Computed values

Compound  Symmetry  System  experimental value  Functional  Remark  Result
CuO (copper oxide)  R-3m, no. 166  at the lattice parameters of NiO  -  LAK  -  density of states within about 0.4 eV of the Fermi energy 0.694 states/eV per atom
Pd2NCl  P4_2, no. 77  at the lattice parameters of Pd2NBr  -  optB88-vdW  -  density of states within about 0.4 eV of the Fermi energy 0.566 states/eV per atom
YScNi2Ga10  Pmmm  +3% shear strain between [100] and [001]  -  LDA  -  density of states within about 0.4 eV of the Fermi energy 0.358 states/eV per atom; elastic strain energy 1.808 meV atom⁻¹; shear stress σ_s 1.403 GPa
W2VN3  C2/m  -  -  LDA (VWN)  -  density of states within about 0.4 eV of the Fermi energy 0.666 states/eV per atom; maximum spin magnetic moment on a single atom 1.030 μB
ZnMnTe2 (zinc manganese telluride)  Pmmm, no. 47  -  -  PBE  -  density of states within about 0.4 eV of the Fermi energy 0.291 states/eV per atom; maximum spin magnetic moment on a single atom 3.928 μB
NiMoAl10  P312  -1.5% biaxial strain in the (0001) plane  -  rSCAN  -  density of states within about 0.4 eV of the Fermi energy 0.469 states/eV per atom
Hf2WVO8 (hafnium tungsten vanadium oxide)  C2/m, no. 12  under biaxial strain of -3% in the (001) plane  -  PBE  -  density of states within about 0.4 eV of the Fermi energy 0.420 states/eV per atom; spin polarization ratio near the Fermi energy 63.18 %; maximum spin magnetic moment on a single atom 2.038 μB; elastic strain energy 18.45 meV atom⁻¹; direction-averaged in-plane stress σ_ip (positive for tension) -7.995 GPa
InAuS (indium gold sulfide)  Cmme, no. 67  -  -  PBE  doubtful: it relaxed to a cell whose proportions differ from the given one's by over 8%  density of states within about 0.4 eV of the Fermi energy 0.209 states/eV per atom
Hf2Ta5N7 (hafnium tantalum nitride)  C2/m, no. 12  -  -  PBE  -  density of states within about 0.4 eV of the Fermi energy 0.355 states/eV per atom
Zr4CoNi3Si4 (zirconium cobalt nickel silicide)  Pm, no. 6  at the lattice parameters of Ti4CoNi3Si4  -  PBE  -  density of states within about 0.4 eV of the Fermi energy 0.514 states/eV per atom
TaMo3S8 (tantalum molybdenum sulfide)  Imm2, no. 44  uniaxial strain ∥ [010]: +1%  -  PBE+D3(BJ)  -  density of states within about 0.4 eV of the Fermi energy 0.231 states/eV per atom; elastic strain energy 0.229 meV atom⁻¹; σ_uniaxial (tensile > 0) 0.646 GPa
intermetallic FeRu  Pm-3m, no. 221  -  -  r²SCAN  -  density of states within about 0.4 eV of the Fermi energy 0.930 states/eV per atom; maximum spin magnetic moment on a single atom 2.920 μB
VGe2Sb  P3m1, no. 156  at 2 gigapascals  -  rev-vdW-DF2  -  density of states within about 0.4 eV of the Fermi energy 0.719 states/eV per atom
ordered Zr0.25Ti0.75N  Imma, no. 74  -  -  LDA  -  density of states within about 0.4 eV of the Fermi energy 0.417 states/eV per atom
Nb2Ta2TiHfC6  P3m1, no. 156  ε = +2.4% along [0001], all other strain components zero  -  PBEsol  -  density of states within about 0.4 eV of the Fermi energy 0.313 states/eV per atom; elastic strain energy 10.52 meV atom⁻¹; σ_uniaxial (tensile > 0) 12.63 GPa
MoTiS3Se  P3m1, no. 156  under biaxial strain of +1.5% in the (0001) plane  -  rev-vdW-DF2  -  density of states within about 0.4 eV of the Fermi energy 0.286 states/eV per atom; elastic strain energy 5.433 meV atom⁻¹; direction-averaged in-plane stress σ_ip (positive for tension) 3.152 GPa
CoPtSi4 (cobalt platinum silicide)  R-3m, no. 166  -  -  LDA  -  density of states within about 0.4 eV of the Fermi energy 0.233 states/eV per atom
B1 InN  -  -  -  PBEsol  -  density of states within about 0.4 eV of the Fermi energy 0.029 states/eV per atom; G_VRH 104.5 GPa; Hill-averaged Young's modulus 262.4 GPa; isotropic Poisson ratio (VRH) 0.255; longitudinal acoustic velocity (polycrystalline average) 6.110 km/s; polycrystalline transverse sound velocity 3.502 km/s
Ni7PdGe7Si  Pm, no. 6  under biaxial strain of -0.8% in the (001) plane  -  PBEsol  -  density of states within about 0.4 eV of the Fermi energy 0.353 states/eV per atom
Mn3GaN (manganese gallium nitride)  P4/mmm, no. 123  at the lattice parameters of Mn3NiN  unstrained Mn3GaN (cubic, Pm-3m): ordered moment 2.34 μB (for Mn, 4.2 K)  AM05  doubtful: the cells may be in different spin or electronic states, so their differences needn't come from the stated change  density of states within about 0.4 eV of the Fermi energy 0.959 states/eV per atom; maximum spin magnetic moment on a single atom 1.673 μB
WTa3O8  Pmmm  -  -  LAK  -  density of states within about 0.4 eV of the Fermi energy 0.390 states/eV per atom
ordered ZrSe0.5Te1.5  P-3m1, no. 164  20% unlike-species pairs, P-3m1 ordering  -  PBE+D3(BJ)  -  density of states within about 0.4 eV of the Fermi energy 0.461 states/eV per atom; total energy minus that of the P3m1 configuration in which 20% of pairs are unlike -0.224 meV atom⁻¹
Nb2Mo2GeSi7  P4mm  -  -  rev-vdW-DF2  -  density of states within about 0.4 eV of the Fermi energy 0.267 states/eV per atom
CoNi7Si4 (cobalt nickel silicide)  P-3m1, no. 164  -  -  PBE  -  density of states within about 0.4 eV of the Fermi energy 0.576 states/eV per atom
PdSe (palladium selenide)  P4_2/m, no. 84  uniaxial strain ∥ [100]: -1%  -  PBE  -  density of states within about 0.4 eV of the Fermi energy 0.216 states/eV per atom
NbVN2 (niobium vanadium nitride)  P-6, no. 174  under biaxial strain of -3% in the (0001) plane  -  revPBE  -  density of states within about 0.4 eV of the Fermi energy 0.140 states/eV per atom
NbW2MoS8  P3m1  -  -  r²SCAN  -  density of states within about 0.4 eV of the Fermi energy 0.195 states/eV per atom
Nb2WCN2  Amm2  -  -  r²SCAN  -  density of states within about 0.4 eV of the Fermi energy 0.106 states/eV per atom
VSnTe4  P2/m  +2.25% shear strain between [100] and [010]  -  rVV10  -  density of states within about 0.4 eV of the Fermi energy 0.740 states/eV per atom; maximum spin magnetic moment on a single atom 1.210 μB; elastic strain energy 0.386 meV atom⁻¹; shear stress σ_s 0.177 GPa
intermetallic Ni5CuSn6  P-3m1, no. 164  -  -  MS2  -  density of states within about 0.4 eV of the Fermi energy 0.453 states/eV per atom
Cr5B2Si  I4/mcm, no. 140  at the lattice parameters of V5B2Si  -  PBEsol  -  density of states within about 0.4 eV of the Fermi energy 1.136 states/eV per atom
CrNbS4 (chromium niobium sulfide)  -  freestanding sheet  -  WC  -  density of states within about 0.4 eV of the Fermi energy 0.392 states/eV per atom; maximum spin magnetic moment on a single atom 2.296 μB